Simulation summary

[DFT-r2SCAN] low-density amorphous InGaZnO4 (4.75 g/cm³), O atom (bonded to 2 In, 1 Ga and 1 Zn; 2.85 Å from the defect) at an O vacancy holding one H (charge -1; as H on metal; the missing O was bonded to 1 In, 1 Ga and 1 Zn; nearest metals Zn at 1.6 Å, Ga at 2.0 Å, In at 2.5 Å, Ga at 3.2 Å and Zn at 3.7 Å) (remark: such values missed their lab check; a learned potential made the glass; metals trap two of the electrons, and in HSE06 such forms are almost never as stable as charge +1): C_Q(¹⁷O) = 3.15 MHz, electric field gradient asymmetry parameter = 0.46
[PBE0-D3(BJ)//ωB97X-D3(BJ)] the gas-phase dissociative ionization e⁻ + TiCl4(NMe3) → TiCl4 + NMe3⁺ + 2 e⁻ (remark: not checked against measurements): 0 K thermochemical threshold energy = 8.26 eV
[ωB97M-V//r2SCAN+rVV10] Si(100)-(2×1), with one H on each dimer atom, etch step (*Si)2(*SiH)SiH + F2(g) → (*Si)2SiHF + *SiHF (F2 breaking the Si-Si dimer bond), 1.18 nm² cell (remark: not checked against measurements): E(product) − E(separated reactants) = -7.97 eV, reaction energy relative to the separated reactants, at the most favorable site found = -8.06 eV
[LAK on r2SCAN geometries] amorphous In-Ga-Zn-O (In:Ga:Zn = 1:3:6), O atom (bonded to 1 Ga and 3 Zn at 1.90 to 2.21 Å), pristine, quenched model 3 (remark: such values missed their lab check; a learned potential made the glass): C_Q(¹⁷O) = 4.44 MHz
[HSE06 on r2SCAN geometries] BN in P63mc, #186, 1/3[2-1-10](0001) slip, shuffle set (remark: not checked against measurements): unstable SFE with both in-plane and out-of-plane relaxation = 7351 mJ/m²
[HSE06 ΔSCF on r2SCAN geometries] monoclinic HfO2 in P21/c, Sn on Hf's site next to interstitial N, charge -3, on the O site with 3 Hf at 2.04 to 2.14 Å, atom: O with 2 Hf at 2.03 Å, 1 Sn at 2.04 Å, 1 O at 2.41 Å and 1 N at 2.45 Å, 2.0 Å from the defect (remark: such values missed their lab check): oxygen 1s core-electron binding energy minus its value at the same site in the defect-free lattice = -0.79 eV, O 1s core-level binding energy shift relative to the average over O sites in the perfect crystal = -1.05 eV
[r2SCAN+rVV10] tetragonal SrTiO3(001) exposing a bare SrO surface plane, etch step CH2F2(g) → CH2F (on 1 O and 1 Sr) + F (on 2 Sr) (CH2F2 breaking its C-F bond), surface area of 1.21 nm² per cell (remark: not checked against measurements): pre-reaction adsorption energy, negative for a bound state = -0.56 eV, E(product) − E(separated reactants) = -2.37 eV
[r2SCAN+rVV10] clean Rh(111), surface Rh atom (bonded to H and 9 Rh; level with the adsorbate-free surface's top heavy atom; one of 4 alike) beside reacted H2S (split into S (on Rh) and 2 × H (on Rh)), adsorbate coverage of 1.01 per nm² (remark: other products may be lower): r(Rh-H) = 1.84 Å, lower end of the Rh–Rh bond-length range = 2.63 Å, max. Rh-Rh bond distance = 2.74 Å